Ba3In2WO9 in P-3m1, (10-10)-oriented surface
functional: the study of adsorption in HSE06 (starting from r2SCAN's structures)
HSE06 adsorption energy of H: -1.01 eV

La2C2Se in C2/c, (101)-oriented surface
functional: the study of adsorption in HSE06 (starting from r2SCAN's structures)
HSE06 adsorption energy of H: -0.12 eV

Na2Sr6Ni in Fm-3m, (111)-oriented surface
functional: the study of adsorption in HSE06 (starting from r2SCAN's structures)
HSE06 adsorption energy of H: -0.74 eV
HSE06 adsorption energy of CO: -1.175 eV
ΔE_ads(H) − ΔE_ads(CO) (HSE06): 0.44 eV

AgSb2As in P4mm, (001)-oriented surface
functional: the study of adsorption in HSE06 (starting from r2SCAN's structures)
HSE06 adsorption energy of H: 0.37 eV

Ta8Rh in R-3, (10-10)-oriented surface
functional: the study of adsorption in HSE06 (starting from r2SCAN's structures)
HSE06 adsorption energy of H: -1.215 eV

TaNiSi in Pnma, (101)-oriented surface
functional: the study of adsorption in HSE06 (starting from r2SCAN's structures)
HSE06 adsorption energy of H: -1.076 eV

PdAu6 in R-3m, (0001) surface
functional: the study of adsorption in HSE06 (starting from r2SCAN's structures)
HSE06 adsorption energy of H: 0.126 eV
HSE06 adsorption energy of CO: -0.77 eV
ΔE_ads(H) − ΔE_ads(CO) (HSE06): 0.90 eV

Ca4As2Se in I-42d, (100)-oriented surface
functional: the study of adsorption in HSE06 (starting from r2SCAN's structures)
remark: at this coverage
HSE06 adsorption energy of H: 0.94 eV

TiIr3Al2 in P-3m1, (11-20)-oriented surface
functional: the study of adsorption in HSE06 (starting from r2SCAN's structures)
HSE06 adsorption energy of H: -0.96 eV
HSE06 adsorption energy of S: -2.287 eV
HSE06 adsorption energy of H relative to that of S: 1.33 eV

MgRuB in Pnma, (101) surface
functional: the study of adsorption in HSE06 (starting from r2SCAN's structures)
HSE06 adsorption energy of H: -0.80 eV

WGeAs in C2/m, (20-1)-oriented surface
functional: the study of adsorption in HSE06 (starting from r2SCAN's structures)
HSE06 adsorption energy of H: -0.56 eV

SrP2 in P21/c, (010) surface
functional: the study of adsorption in HSE06 (starting from r2SCAN's structures)
remark: at this coverage
HSE06 adsorption energy of H: 0.42 eV

anhydrite (CaSO4), (100)-oriented surface
functional: the study of adsorption in HSE06 (starting from r2SCAN+rVV10's structures)
HSE06 adsorption energy of H: 2.26 eV

Hf3NiGe3 in C2/m, (20-1) surface
functional: the study of adsorption in HSE06 (starting from r2SCAN's structures)
HSE06 adsorption energy of H: -0.98 eV
HSE06 adsorption energy of S: -2.50 eV
HSE06 adsorption energy of H relative to that of S: 1.52 eV

C40 TaGe2, (11-21)-oriented surface
functional: the study of adsorption in HSE06 (starting from r2SCAN's structures)
HSE06 adsorption energy of H: -0.358 eV

YMoB4 in Pbam, (110)-oriented surface, slab: large
functional: the study of adsorption in HSE06 (starting from r2SCAN+rVV10's structures)
HSE06 adsorption energy of H: -1.54 eV